formula, space group, theory, energy offset between the first and second valence bands [eV]
AlPSe2S2, "P222, orthorhombic", r2SCAN+rVV10, 0.80
BaMgMo2O8, "P-3m1, trigonal", DFT (r2SCAN), 0.17